Simulation summary

| compound | space group | case | method | remark | result |
|---|---|---|---|---|---|
| glassy Ga2O3 | - | random atom, non-defective | LAK ΔSCF on r2SCAN geometries | not checked against measurements; a learned potential made the glass | average Ga 2p chemical shift from the mean gallium binding energy in the defect-free film (8 sites) 0.06 eV; lowest Ga 2p core-level shift among 8 sites, relative to the mean Ga 2p binding energy of the defect-free film -0.21 eV; Ga 2p chemical shift with respect to the average Ga 2p binding energy in the defect-free film, highest of 8 sites 0.29 eV; 1-standard-deviation spread of the Ga 2p XPS chemical shift over 8 sites 0.17 eV; Ga 2p XPS binding-energy shift from the element's average in the defect-free film (mean over the 4 sites 4-fold coordinated by O) 0.18 eV; Ga 2p XPS binding-energy shift from the element's average in the defect-free film (mean over the 3 sites 5-fold coordinated by O) -0.06 eV |
| Ru atom added to borophosphosilicate glass (3 B : 2 P : 14 Si) | - | q = -1, midgap Fermi level, mean over the most stable site in each supercell | HSE06 on r2SCAN geometries | not checked against measurements; the glass is a bond-switching model | formation energy with μ_Ru set to the energy of an isolated Ru atom -0.03 eV |
| gas-phase elimination of the NiPr2⁻ anion from SiF2(NiPr2)⁻ to leave SiF2 | - | - | ωB97M-V//ωB97X-D3(BJ) | not checked against measurements | ΔE_diss(0 K) 2.95 eV |
| the gas-phase dissociative electron attachment e⁻ + Fe(CO)3(NH3) → Fe(CO)2(NH3)⁻ + CO | - | - | PBE0-D3(BJ)//ωB97X-D3(BJ) | not checked against measurements; a ground state's spin is unsure | 0 K thermochemical limit for the reaction 1.15 eV |
| the aqueous oxidation of the Si-C bond of SiF3-CH3 (a cluster model of a low-k organosilicate) by H2O2 | - | 3 further explicit waters, etchant at 1 mol/L, multistep oxidation | ωB97M-V/SMD//B3LYP-D4 | this method missed its lab check; probably too high, as this functional overestimates saddles with a long O-O bond | Gibbs energy of the second transition state relative to the separated reactants (C-O forms, Si-C breaks and O-O breaks, 25 °C) 141.1 kJ/mol |
| gas-phase reaction AlH3(PH3) → AlH3 + PH3 | - | - | ωB97M-V//PBE0-D3(BJ) | this method missed its lab check | BDE_298 54.6 kJ mol⁻¹; free energy change ΔG for the reaction at 298 K, 1 bar 18 kJ mol⁻¹; free energy change ΔG for the reaction at 500 K, 1 bar -6 kJ mol⁻¹; free energy change ΔG for the reaction at 700 K, 1 bar -30 kJ mol⁻¹ |
| O-covered Mo(110) (0.50 ML, threefold sites, 2×1) | - | surface Mo atom (bonded to 2 O and 10 Mo, and to N of the adsorbate; 1.1 Å below the adsorbate-free surface's top heavy atom) beside the adsorbed product of the step N2H4 → NHNH2* + H* (N2H4 dissociates at a bond to H), coverage = 0.89/nm2 | r2SCAN on r2SCAN+rVV10 geometries | the product may have lower forms | Bader effective charge of molybdenum in the ground state 0.83 e; q_Bader(Mo) with the core hole (hole charge included) 0.36 e |
| interstitial H in amorphous InGaZnO4 (cooled at 3 K/ps) | - | 168-atom sample no. 6 | HISS + transition-state theory with r2SCAN prefactors | a learned potential made the glass; the activation energy is too high, to judge by measurements | activation energy for defect diffusion (charge +1, 100–400 °C) 1.81 eV; Arrhenius pre-exponential of the diffusivity as log10(D0 in cm²/s), q = +1, T = 100–400 °C -0.4 |
| the gas-phase dissociative electron attachment e⁻ + Se(OMe) → Se + OCH3⁻ | - | - | ωB97M-V//ωB97X-D3(BJ) | not checked against measurements | 0 K thermochemical limit for the reaction 0.87 eV |
| free-standing (111) slab of polar orthorhombic (Pca21) Hf0.5Zr0.5O2 with 5 cation layers | - | polarization along c, alternating Hf/Zr cation planes, 45 Å² surface cell with 4 O added per face in a peroxo configuration | r2SCAN on r2SCAN+rVV10 geometries | not checked against measurements; includes the effect of the field from its faces' net charge | surface excess energy per unit area relative to the parent crystal and gaseous O2 at 0 K, averaged over both sides 2.226 J/m^2; formation energy relative to monoclinic P21/c bulk and gas-phase O2 at 0 K 685.2 meV per cation; adsorption energy per O atom as peroxide, relative to the bare film and O2 (negative if favorable) 0.575 eV |
| gaseous RhO(OH)2⁺ | - | triplet, cation of: dihydroxooxorhodium | r2SCAN-D4//ωB97X-D3(BJ) | the singlet is spin-contaminated, so the true gap is probably about twice this; a ground state's spin is unsure | ΔE_elec(singlet − triplet) 0.02 eV |
| dicobalt hexacarbonyl tert-butylacetylene adsorbed on bare CoSi2(111), ending in a Si-Co-Si trilayer | - | intact molecule, surface coverage 0.91 nm^-2 | r2SCAN+rVV10 | - | adsorbate charge state from Bader charge analysis (net charge, electron gain negative) -0.08 e; work function change upon adsorption 0.02 eV |
| Ni substituting for Al at the Σ5 (310)[001] symmetric tilt grain boundary in CsCl-type RuAl | - | 3.55 solute atoms per nm² | LDA | the functionals differ on the solute's moment | Ni impurity moment 0.00 Bohr magnetons |
| wurtzite GaN | P63mc | Zn on Ga's site, charge 0, spin 1/2, about Cs symmetry, nucleus: Ga with 4 N at 1.93 to 1.96 Å, 4.62 Å from the atom with the most spin, mean of 2 alike | r2SCAN on HSE06 geometries | the isotropic part lacks core polarization; in a test radical the isotropic part was over 25% off the all-electron value | Fermi contact term for ⁶⁹Ga -19.7 MHz; ⁶⁹Ga anisotropic hyperfine parameter b (A∥ = a + 2b) 0.94 MHz |
| gas-phase dissociation Al(dmae) → Al + dmae | - | dmae: 2-dimethylaminoethoxo | B2GP-PLYP-D3(BJ)//ωB97X-D3(BJ) | not checked against measurements | BDE at 0 K 5.38 eV |
| the reaction Cu(acac)2* → Cu(CH3C(O)CHC(CH2)O)(acac)* + H* on Al-terminated θ-CuAl2(001) precovered with 3.8 CH3 per nm² | - | 1.83 nm² cell, acac: acetylacetonate | r2SCAN+rVV10//rev-vdW-DF2 | the same calculation in rev-vdW-DF2 missed its lab check on clean surfaces' barriers; the surface itself rearranges; it may split as it lands; the search may have missed a lower arrangement of the layer | forward barrier Ea,fwd, referenced to the adsorbed reactant 1.01 eV |
| ferroelectric orthorhombic phase of HfO2 with 50% Zr on cation sites, the dopants filling neighbouring cation layers perpendicular to [010] one after another | - | stress-free Hf16Zr16O64 supercell, uniform polarization switching with interchange of the polar and nonpolar layers | r2SCAN+rVV10 | this method missed its lab check; another path to the same state is lower; real films switch at far lower fields | intrinsic switching field from the maximum slope of the energy path, forward 17.4 MV/cm; backward intrinsic coercive field (maximum-slope estimate from the switching path) 17.3 MV/cm |
| zinc oxide ZnO | P6_3mc, no. 186 | perfect screw dislocation on the (0001) basal plane, Burgers vector 1/3⟨11-20⟩, line along ⟨11-20⟩, core structure: shuffle set, in the middle of a six-membered ring, dipole array with cores 16 Å apart | HSE06 on r2SCAN geometries | not checked against measurements | dislocation line energy (core + elastic) 0.618 eV/Å |
| polar orthorhombic (Pca21) HfO2 with Al on 12.5% of the cation sites and Nb on 12.5% of the cation sites | - | 0 GPa, Hf24Al4Nb4O64 quasirandom supercell, single configuration | PBEsol | not checked against measurements | a-axis length 5.270 Å; lattice parameter b 4.942 Å; c 5.007 Å |
| amorphous porous organosilicate (SiCOH) with a 2:3 molar ratio of methyl groups to silicon (Si27C18O45H54 structural model) | - | reaction Si-CH3 + HF → Si-F + CH4 of one molecule with one Si-CH3 bond, attack on Si bonded to 3 O and 1 C, cleaving one typical 1.84 Å bond to C that carries 3 H and 1 Si, at 110°, 111° and 112° to that bond | transition-state theory on r2SCAN+rVV10 | not checked against measurements; the glass is a bond-switching model; no tunnelling or back reaction | decadic logarithm of the kinetic prefactor in s⁻¹ with the zero-point vibrational term at 900 °C 12.0 |
| the reaction H2* → 2 H* on Rh(211) precovered with 15.0 H per nm² | - | 1.07 nm² cell | harmonic transition-state theory on RPBE//rev-vdW-DF2 | a pose with a barely broken bond is lower; an adsorbed state may be short-lived; only a state on top of the layer, and a chemisorbed one may have been missed; it may split as it lands; getting through the layer probably has a higher barrier | log10 of the forward rate constant in s⁻¹ at 200 °C 8.7; log10 of the forward rate constant in s⁻¹ at 300 °C 8.9; log10 of the forward rate constant in s⁻¹ at 400 °C 9.0 |
| bare TiSi2 (C54) (001) | - | tricarbonyl(1,3-cyclohexadiene)ruthenium adsorbed, lateral cell area: 1.57 nm² | optB88-vdW//r2SCAN+rVV10 | not checked against measurements; includes a rearrangement of the surface; the adsorbed molecule has a nearly broken bond; the slab has a lower form | molecular ΔE_ads (negative for binding) -2.93 eV |
| gaseous WH | - | name: tungsten monohydride | ωB97M-V//ωB97X-D3(BJ) | - | W 5d character of the orbital vacated on vertical ionization 93 %; W 6s character of the orbital vacated on vertical ionization 6 %; rms radius of the hole orbital for vertical ionization 1.3 Å |
| first transition state in the aqueous cleavage of the Ge-O bond of GeH(GeH3)2-OH (a cluster model of germanium) by H2O2 (keeping its O-O bond) | - | 3 further explicit waters, etchant at 1 mol/L, associative path; at this point: Ge-O forms and 2 H transfers | ωB97M-V/SMD//B3LYP-D4 | - | Wiberg bond order (WBO) of the germanium–oxygen bond to the leaving group 0.49; IAO partial charge of the central Ge 0.57 e; intrinsic atomic orbital (IAO) charge of the departing oxygen -0.90 e; Wiberg bond order of the Ge–O bond being formed 0.33 |